- Na3AlAs2 (space group Ibam), at 300 K: r2SCAN phonon thermal conductivity along the a axis 1.1 W/mK, lattice thermal conductivity κl in the b direction 1.2 W/mK, lattice thermal conductivity κl in the c direction 1.6 W/mK
- cubic Dy3InC (space group Pm-3m): HSE06 intrinsic charge-carrier density (ni, 300 K) 7.6e+19 cm^-3, intrinsic charge-carrier density (ni, 600 K) 1.1e+20 cm^-3, intrinsic charge-carrier density (ni, 900 K) 1.8e+20 cm^-3
- HfRuTe (space group F-43m): r2SCAN (remark: without LO-TO splitting) top zone-centre optical mode 205 1/cm
- cubic Ba2MgSeO6 (space group Fm-3m), p-type conduction: HSE06+SOC (S²σ/τ)_max at T = 300 K 34 ×10¹⁰ W/(m K² s), (S²σ/τ)_max at T = 600 K 57 ×10¹⁰ W/(m K² s), (S²σ/τ)_max at T = 900 K 66 ×10¹⁰ W/(m K² s)